First-principles data

Calculations on a neutral gold vacancy (VAu) (site 1 of 4) in tetragonal Au9Mg2Mn (space group P4/mmm) (24-site supercell) with r2SCAN yield a spin polarization ratio near the Fermi energy of -6.31 %, a net spin magnetic moment per cell of 9.543 Bohr magnetons and a largest local spin magnetic moment μ_spin of 4.513 Bohr magnetons.
Calculations on the tetragonal AuMnZn2(100) surface (space group I-4m2) (6.0-Å-thick slab) with HSE12s (remark: doubtful) yield a spin polarization ratio near the Fermi energy of 5.12 %.
With HSE06, we obtain for a (110) surface slab of Fe2GeMn (ca. 8 Å thick, outermost iron exchanged for ruthenium) (remark: doubtful) a spin polarization ratio near the Fermi energy of 32.07 %.
Calculations on orthorhombic ordered Hf0.75Ti0.25Au (space group Fmm2) with PBEsol yield a spin polarization ratio near the Fermi energy of 12.79 % and a highest Gamma-point phonon wavenumber of the calculated cell of 208.9 cm^-1.
With PBEsol, we obtain for the trigonal Ga2NiRh3(11-20) surface (space group P-3m1) (6.3-Å-thick slab) a spin polarization ratio near the Fermi energy of -19.79 % and a largest local spin magnetic moment μ_spin of 0.679 Bohr magnetons.
Calculations on a substitutional cobalt impurity at the manganese site (CoMn) (site 4 of 4) in trigonal HfMn8Ta3 (space group P3m1) (12.5% Co doping) with AM05 (remark: doubtful: the result may owe much to the strain of another method's geometry) yield a spin polarization ratio near the Fermi energy of 4.94 %, a net spin magnetic moment per cell of 6.81 Bohr magnetons and a largest local spin magnetic moment μ_spin of 1.398 Bohr magnetons.
With PBEsol, we obtain for the tetragonal Au2EuGe2(100) surface (space group I4/mmm) (6.6-Å-thick slab) a spin polarization ratio near the Fermi energy of 57.80 % and a largest local spin magnetic moment μ_spin of 6.871 Bohr magnetons.
Calculations on a substitutional zinc impurity at the cobalt site (ZnCo) in tetragonal Co2CsSe2 (space group I4/mmm) (25% Zn doping) with WC (remark: doubtful: the result may owe much to the strain of another method's geometry) yield a spin polarization ratio near the Fermi energy of -70.44 %, a net spin magnetic moment per cell of 6.979 Bohr magnetons and a largest local spin magnetic moment μ_spin of 2.001 Bohr magnetons.
With TASK, we obtain for Au substituting for Cu (site 1 of 2) in La3Cu2BiO8 (space group P4mm) (1 in 4) (remark: doubtful) a spin polarization ratio near the Fermi energy of -8.35 %.
With r2SCAN, we obtain for tetragonal NiPt6W (space group P4/mmm) (remark: doubtful) a spin polarization ratio near the Fermi energy of -25.55 % and a largest local spin magnetic moment μ_spin of 0.963 Bohr magnetons.
Calculations on a neutral Hg-on-Eu antisite in EuHg (space group Pm-3m) (32-atom cell) with r2SCAN yield a spin polarization ratio near the Fermi energy of 69.54 %, a net spin magnetic moment per cell of 107.7 Bohr magnetons and a largest local spin magnetic moment μ_spin of 6.971 Bohr magnetons.
Calculations on a neutral boron interstitial (B_i) in tetragonal CoPd8 (space group I4/mmm) (27-site supercell) with PBEsol (remark: doubtful) yield a spin polarization ratio near the Fermi energy of -36.93 % and a net spin magnetic moment per cell of 11.3 Bohr magnetons.
Calculations on the tetragonal CoPt2(001) surface (space group I41/amd) (17.2-Å-thick slab) with r2SCAN (remark: doubtful) yield a spin polarization ratio near the Fermi energy of -44.78 %.
With PBEsol, we obtain for rhombohedral In4MgMnSe8 (space group R3m) a spin polarization ratio near the Fermi energy of 47.29 % and a largest local spin magnetic moment μ_spin of 4.024 Bohr magnetons.
Calculations on the (110) surface of MnNi2Zn (space group Fm-3m) (6.0 Å film) with HSE06 (remark: doubtful) yield a spin polarization ratio near the Fermi energy of 22.03 %.
Calculations on a substitutional ruthenium impurity at the copper site (RuCu) in orthorhombic Cu2O3Sr (space group Cmmm) (1 out of 12) with PBEsol yield a spin polarization ratio near the Fermi energy of -6.11 %.
Calculations on a substitutional germanium impurity at the aluminum site (GeAl) in manganese aluminum boride MAB phase (1 out of 5) with r2SCAN (remark: doubtful: the cells may be in different spin or electronic states, so their differences needn't come from the stated change) yield a spin polarization ratio near the Fermi energy of 30.25 %, a net spin magnetic moment per cell of 4.973 Bohr magnetons and a largest local spin magnetic moment μ_spin of 0.864 Bohr magnetons.
Calculations on the (110) surface of Hf2MnIr (space group P4/mmm) (9.0 Å film) with PBEsol yield a spin polarization ratio near the Fermi energy of -49.08 % and a largest local spin magnetic moment μ_spin of 2.469 Bohr magnetons.
Calculations on the tetragonal Ga5Mn2(100) surface (space group P4/mbm) (4.3-Å-thick slab) with PBEsol (remark: doubtful) yield a spin polarization ratio near the Fermi energy of -29.05 %.
With HSE06, we obtain for a (100) surface slab of Ca2CuFeO3S (ca. 8 Å thick, outermost iron exchanged for cobalt) a spin polarization ratio near the Fermi energy of 36.34 % and a largest local spin magnetic moment μ_spin of 3.861 Bohr magnetons.
With HSE06, we obtain for the orthorhombic FeNi4Pt3(010) surface (space group Immm) (9.4-Å-thick slab) (remark: doubtful) a spin polarization ratio near the Fermi energy of -17.00 %.
With PBEsol, we obtain for tetragonal As2CoU (space group P4/nmm) a spin polarization ratio near the Fermi energy of 46.22 % and a largest local spin magnetic moment μ_spin of 1.055 Bohr magnetons.
Calculations on Co2PdNi (space group P3m1) with LDA yield a spin polarization ratio near the Fermi energy of -56.93 % and a largest local spin magnetic moment μ_spin of 1.776 Bohr magnetons.
Calculations on the rhombohedral CoLa2NiO6(11-20) surface (space group R-3) (10.9-Å-thick slab) with vdW-DF-cx (remark: doubtful) yield a spin polarization ratio near the Fermi energy of -65.77 %.
Calculations on MgCr5Se8 (space group F-43m) with optB88-vdW yield a spin polarization ratio near the Fermi energy of 99.78 % and a largest local spin magnetic moment μ_spin of 3.841 Bohr magnetons.
Calculations on tetragonal AgDyTe2 (space group P-421m) with PBEsol yield a spin polarization ratio near the Fermi energy of -90.02 % and a largest local spin magnetic moment μ_spin of 4.715 Bohr magnetons.
Calculations on Ga substituting for Pt in FePtPdNi5 (space group Amm2) (1 in 4) with PBEsol (remark: doubtful: the average over energy may be far from the value at the Fermi level itself, and can even change the other way) yield a spin polarization ratio near the Fermi energy of -46.19 %.
With r2SCAN+rVV10, we obtain for a neutral fluorine interstitial (F_i) in trigonal MoNbSeTe3 (space group P3m1) (24-site supercell) a spin polarization ratio near the Fermi energy of -23.97 %.
With r2SCAN, we obtain for a neutral nitrogen vacancy (Vac_N) (site 4 of 6) in trigonal Hf3N6Ti2V (space group P3m1) (48-site supercell) a spin polarization ratio near the Fermi energy of 25.82 % and a largest local spin magnetic moment μ_spin of 1.613 Bohr magnetons.
Calculations on the orthorhombic MnPt2Zn8(010) surface (space group Immm) (10.5-Å-thick slab) with r2SCAN+rVV10 (remark: not the ground state; doubtful) yield a spin polarization ratio near the Fermi energy of -3.22 %.
With HSE12s, we obtain for a (100) film of MnAu3 (about 8 Å thick, with Ag for the outermost Au) (remark: doubtful) a spin polarization ratio near the Fermi energy of -16.33 %.
Calculations on rhombohedral Cr3Fe5Mn3Si5 (space group R3m) with PBEsol (remark: doubtful) yield a spin polarization ratio near the Fermi energy of 51.04 %, a shear modulus (VRH average) of 101.3 GPa, a Young's modulus E in the Hill approximation of 264.6 GPa, a highest Gamma-point phonon wavenumber of the calculated cell of 414.1 cm^-1, a largest local spin magnetic moment μ_spin of 2.284 Bohr magnetons and a mixing energy relative to Mn3Fe8Si5 and Mn3Cr8Si5 in the Pm-3m structure of -22.81 meV per atom.